{"compound": "ScMn2AlC", "space_group": "P4/mmm", "method": "r2SCAN", "remark": "doubtful: the cell and its end members may not have kept one structure", "energy of mixing from Mn3AlC and Sc3AlC in the Pm-3m structure [meV/atom]": 78.61}